When an O atom (neighbours Ga at 1.82 Å (which has 4 O), Zn at 1.97 Å (3 O), In at 2.09 Å (5 O); 2.41 Å from the defect) at an O vacancy (charge 0; the missing O was bonded to 1 In, 1 Ga and 1 Zn; nearest metals Zn at 1.7 Å, Ga at 1.7 Å, In at 2.5 Å, Ga at 2.6 Å and In at 2.9 Å) in non-crystalline InGaZnO4 is calculated with r2SCAN ΔSCF (remark: not checked against measurements; a learned potential made the glass; includes a lasting rearrangement of the glass), the ΔE_B(O 1s) with respect to the pristine-film O average is 0.06 eV.
We ran PBEsol ΔSCF on r2SCAN+rVV10 geometries on an O atom (bonded to O and Al of the surface) of adsorbed atomic O on F-terminated amorphous Al2O3 (7.2 F nm⁻²) (adsorption density 0.90 nm⁻²) (remark: not checked against measurements; one small patch, and a learned potential made the glass; the surface is metastable, as it has a lower form; a bond of the surface opens; less sure, as electrons probably drifted into a level that the hole pulls down) and found that its O 1s chemical shift referenced to the oxygen atom bonded to 2 H in the free H2O molecule is -1.20 eV.
When an O atom (neighbours Ga at 1.86 Å (which has 4 O), Ga at 1.99 Å (4 O), Zn at 2.00 Å (4 O), In at 2.38 Å (5 O); 2.38 Å from the defect) at an O vacancy holding one H (charge +1; as H on metal; the missing O was bonded to 2 In and 1 Ga; nearest metals Ga at 1.8 Å, In at 2.1 Å, In at 2.2 Å, Ga at 3.1 Å and Ga at 3.2 Å) in amorphous indium gallium zinc oxide with an atomic ratio of In:Ga:Zn = 1:3:2 is calculated with LAK ΔSCF on r2SCAN geometries (remark: not checked against measurements; a learned potential made the glass; without the cell's charged background, about 0.2 eV higher per unit of positive charge), the ΔE_B(O 1s) with respect to the pristine-film O average is 0.56 eV.
When a Ti atom occupying a La lattice site (Ti_La) in hexagonal La2O3 (P-3m1) (charge +1, atom: O with 1 Ti at 1.83 Å and 3 La at 2.43 Å, 1.8 Å from the defect) is calculated with PBEsol ΔSCF on r2SCAN geometries (remark: such values missed their lab check), the O 1s binding energy shift with respect to the corresponding site in the pristine bulk is 1.24 eV and the O 1s binding energy minus its site-averaged value in the defect-free lattice is 1.37 eV.
When an O atom (of a hydroxyl; neighbours Ga at 2.01 Å (which has 5 O), In at 2.21 Å (7 O), In at 2.46 Å (6 O); H at 0.971 Å; 0.97 Å from the defect) at interstitial H (charge -1; as a hydroxyl; nearest metals Ga at 2.7 Å, Zn at 2.7 Å, In at 2.9 Å, In at 2.9 Å and In at 3.1 Å) in amorphous indium gallium zinc oxide with an atomic ratio of In:Ga:Zn = 2:2:1 is calculated with LAK ΔSCF on r2SCAN geometries (remark: a learned potential made the glass; metals trap two of the electrons, and in HSE06 such forms are almost never as stable as charge +1; without the cell's charged background, about 0.2 eV higher per unit of positive charge), the ΔE_B(O 1s) with respect to the pristine-film O average is 0.98 eV.
We ran r2SCAN ΔSCF on an O atom (of a hydroxyl; neighbours In at 2.10 Å (which has 6 O), Zn at 2.15 Å (5 O), In at 2.38 Å (5 O); H at 1.003 Å; 1.0 Å from the defect) at an O vacancy holding two H (charge +2; as one H on metal and a hydroxyl; the missing O was bonded to 2 In and 2 Zn; nearest metals In at 2.2 Å, In at 2.6 Å, Zn at 2.7 Å, Zn at 3.0 Å and In at 3.8 Å) in amorphous indium gallium zinc oxide with an atomic ratio of In:Ga:Zn = 2:1:2 (remark: a learned potential made the glass; the structure isn't a minimum in HSE06; without the cell's charged background, about 0.2 eV higher per unit of positive charge) and found that its ΔE_B(O 1s) with respect to the pristine-film O average is 1.04 eV.
We ran r2SCAN ΔSCF on HSE06 geometries on an O atom (bonded to 2 Si at 1.61 to 1.69 Å with an angle of 157°; 1.7 Å from the defect's centre; 0.1 Å into the amorphous SiO2 from the Si0.75Ge0.25/SiO2 interface at the channel's lower face) at a Si dangling bond (backed by two Ge and one O) (charge -1; at the Si0.75Ge0.25/SiO2 interface at the channel's lower face) in a stack of HfO2/SiO2 bilayer on (001)-oriented Si0.75Ge0.25 epitaxially strained to the Si lattice (remark: atoms' shifts narrowly missed their lab check; one small model of the interface; the alloy is an ordered stand-in) and found that its O 1s core-level shift relative to the same atom in the defect-free structure is -0.99 eV.
When an O atom (bonded to 2 Si at 1.59 Å with an angle of 166°; 6.0 Å into the amorphous SiO2 from the interface) in a stack of SiO2/relaxed Si0.5Ge0.5(001) is calculated with r2SCAN ΔSCF on HSE06 geometries (remark: atoms' shifts narrowly missed their lab check; one small model of the interface; the alloy is an ordered stand-in), the core-level shift (CLS) of O 1s from its mean binding energy at interior sites of the amorphous SiO2 is -0.03 eV.
When an O atom (bonded to 2 Ge at 1.75 Å with an angle of 120°; 5.1 Å into the amorphous GeO2 from the interface) in a stack of Ge(110) with an overlayer of GeO2 is calculated with r2SCAN ΔSCF on HSE06 geometries (remark: atoms' shifts narrowly missed their lab check; one small model of the interface), the core-level shift (CLS) of O 1s from its mean binding energy at interior sites of the amorphous GeO2 is -0.10 eV.
We ran PBEsol ΔSCF on r2SCAN geometries on an Au atom occupying a Hf lattice site (Au_Hf) in monoclinic HfO2 (P21/c) (charge -3, atom: O with 3 Hf at 2.04 to 2.15 Å, 2.4 Å from the defect) (remark: such values missed their lab check) and found that its O 1s binding energy shift with respect to the corresponding site in the pristine bulk is -1.32 eV and its O 1s binding energy minus its site-averaged value in the defect-free lattice is -1.08 eV.
We ran HSE06 ΔSCF on an O atom (bonded to 2 Si at 1.59 to 1.67 Å with an angle of 139°; 3.5 Å from the defect's centre; 0.8 Å into the amorphous SiO2 from the Si/SiO2 interface at the channel's lower face) at a Si dangling bond (backed by three Si) (charge -1; 0.4 Å into the Si from the Si/SiO2 interface at the channel's lower face) in a stack of Hf0.5Zr0.5O2-on-SiO2 dielectric stack on the (001) surface of silicon (remark: atoms' shifts narrowly missed their lab check; one small model of the interface) and found that its O 1s core-level shift relative to the same atom in the defect-free structure is -0.49 eV.
When an O atom (bonded to 2 Si at 1.62 to 1.64 Å with an angle of 148°; 4.3 Å from the defect's centre; 1.0 Å into the amorphous SiO2 from the interface) at interstitial H (charge +1; 2.6 Å into the Si from the interface) in a stack of Si(111) with an overlayer of SiO2 is calculated with r2SCAN ΔSCF on HSE06 geometries (remark: atoms' shifts narrowly missed their lab check; one small model of the interface), the O 1s XPS peak shift toward higher binding energy from the average position inside the amorphous SiO2 before the defect is introduced is -0.66 eV.
We ran r2SCAN ΔSCF on HSE06 geometries on an O atom (bonded to 1 Si at 1.63 Å and 2 Hf at 2.05 to 2.19 Å; 5.9 Å into the amorphous HfSiO4 from the interface) in a stack of Si(001) with an overlayer of HfSiO4 (remark: atoms' shifts narrowly missed their lab check; one small model of the interface) and found that its core-level shift (CLS) of O 1s from its mean binding energy at interior sites of the amorphous HfSiO4 is 0.47 eV.
We ran r2SCAN ΔSCF on Te on Si's site next to interstitial O in diamond cubic Si (Fd-3m) (charge 0, atom: O with 2 Si at 1.60 to 1.63 Å, part of the defect) (remark: such values missed their lab check; one k-point can split like atoms by about 0.3 eV; less sure, as charge may have moved towards the hole) and found that its O 1s XPS chemical shift vs. interstitial O (q = 0) is 0.40 eV and its final-state screening term in ΔE_B(O 1s) relative to O_i(q = 0) is -0.03 eV.
We ran HSE06 ΔSCF on an O atom (bonded to 1 Si at 1.59 Å and 1 Hf at 2.01 Å with an angle of 142°; 1.3 Å from the defect's centre; 0.4 Å into the amorphous SiO2 from the interface) at an O vacancy (charge +2; 0.2 Å into the monoclinic HfO2 from the interface) in a stack of monoclinic HfO2(001) on amorphous SiO2 (remark: atoms' shifts narrowly missed their lab check; one small model of the interface; includes a wider rearrangement of the stack; atoms move off their sites; the defect has rebonded away from its first site; not converged with the cell's size; includes this model's interface dipole) and found that its O 1s core-level shift relative to the mean binding energy inside the defect-free monoclinic HfO2 is 0.88 eV.
When an O atom (of a hydroxyl; neighbours Zn at 2.00 Å (which has 4 O), In at 2.18 Å (6 O), In at 2.26 Å (6 O); H at 1.011 Å; 1.01 Å from the defect) at interstitial H (charge +1; as a hydroxyl; nearest metals Zn at 2.3 Å, In at 2.6 Å, In at 2.7 Å, In at 2.8 Å and In at 2.8 Å) in amorphous oxide of In and Zn in the atomic ratio 2:1 is calculated with LAK ΔSCF on r2SCAN geometries (remark: a learned potential made the glass; without the cell's charged background, about 0.2 eV higher per unit of positive charge), the ΔE_B(O 1s) with respect to the pristine-film O average is 1.40 eV.
When Y on Zn's site in wurtzite ZnO (P63mc) (charge +1, atom: O with 4 Zn at 2.00 to 2.06 Å and 1 Y at 2.97 Å, 3.0 Å from the defect) is calculated with PBEsol ΔSCF on r2SCAN geometries (remark: such values missed their lab check), the ΔBE(O 1s) vs. defect-free bulk is 0.52 eV.
We ran r2SCAN ΔSCF on an O atom (neighbours In at 2.05 Å (which has 4 O), In at 2.12 Å (6 O), In at 2.20 Å (5 O); 2.12 Å from the defect) at an O vacancy (charge +2; the missing O was bonded to 4 In; nearest metals In at 2.2 Å, In at 2.5 Å, In at 2.9 Å, In at 3.0 Å and In at 3.6 Å) in non-crystalline In2O3 (remark: not checked against measurements; a learned potential made the glass; without the cell's charged background, about 0.2 eV higher per unit of positive charge) and found that its ΔE_B(O 1s) with respect to the pristine-film O average is 0.56 eV.
We ran HSE06 ΔSCF on r2SCAN geometries on an O atom (neighbours Zn at 1.95 Å (which has 4 O), In at 2.06 Å (6 O), In at 2.08 Å (5 O)) in amorphous indium gallium zinc oxide with an atomic ratio of In:Ga:Zn = 3:1:2 (sample 7, generated by quenching, no defect introduced) (remark: not checked against measurements; a learned potential made the glass) and found that its ΔE_B(O 1s) with respect to the pristine-film O average is -0.38 eV.
When an O atom (bonded to 3 Al at 1.77 to 2.12 Å; 2.8 Å from the defect's centre; 2.7 Å into the amorphous Al2O3 from the interface) at an O vacancy (charge 0; 3.3 Å into the amorphous Al2O3 from the interface) in a stack of Al2O3 film on a cation-terminated (001) In0.5Ga0.5As substrate is calculated with HSE06 ΔSCF (remark: atoms' shifts narrowly missed their lab check; one small model of the interface; the alloy is an ordered stand-in), the O 1s XPS peak shift toward higher binding energy from the average position inside the amorphous Al2O3 before the defect is introduced is -0.92 eV.
When an O atom (bonded to 1 H at 0.97 Å, 1 Al at 1.80 Å and 1 Zn at 2.01 Å; bonded to the added H; 0.1 Å into the amorphous InGaZn4O7 from the interface) at C on O's site with added H (charge 0; spin moment 1 μB; 1.4 Å into the amorphous InGaZn4O7 from the interface) in a stack of bilayer of a-Al2O3 on top of a-InGaZn4O7 is calculated with PBEsol ΔSCF on HSE06 geometries (remark: atoms' shifts narrowly missed their lab check; one small model of the interface; the mean of any spin-split line; includes a wider rearrangement of the stack; a lower structure may be missing), the O 1s core-level shift relative to the same atom in the defect-free structure is 1.81 eV.
We ran LAK ΔSCF on r2SCAN geometries on an O atom (neighbours Ga at 1.86 Å (which has 4 O), Ga at 1.90 Å (4 O), Ga at 1.92 Å (4 O); 2.61 Å from the defect) at an O vacancy (charge 0; the missing O was bonded to 2 In and 1 Ga; nearest metals In at 1.6 Å, In at 1.8 Å, Ga at 2.2 Å, Ga at 3.6 Å and Ga at 3.7 Å) in amorphous In-Ga oxide (In:Ga = 1:1) (remark: not checked against measurements; a learned potential made the glass) and found that its ΔE_B(O 1s) with respect to the pristine-film O average is 1.20 eV.
When an O atom (in C9H17N2O3Zr; bonded to 2 O) of the adsorbed product of the step O-Zr(C5H5)(NMe2)2* + O3 → O-Zr(NMe2)2(C5H5O3)* (earlier: ZrCp(NMe2)3 binds at O-H and loses NMe2 as HNMe2) on OH-terminated m-ZrO2(-111) (4.5 bridging OH nm⁻²) (adsorption density 0.75 nm⁻²) is calculated with HSE06 ΔSCF on r2SCAN+rVV10 geometries (remark: not checked against measurements; the product may have lower forms; less sure, as electrons probably drifted into a level that the hole pulls down), the core-level O 1s binding-energy shift (relative to O bonded to 2 O in gaseous O3) is -8.15 eV.
We ran PBEsol ΔSCF on r2SCAN geometries on a B–C defect pair (B_Si–C_O) in low quartz (SiO2) (charge +1, atom: O with 1 C at 1.28 Å and 1 Si at 1.76 Å, 1.3 Å from the defect) (remark: such values missed their lab check; less sure, as charge may have moved towards the hole) and found that its ΔBE(O 1s) vs. defect-free bulk is 3.03 eV.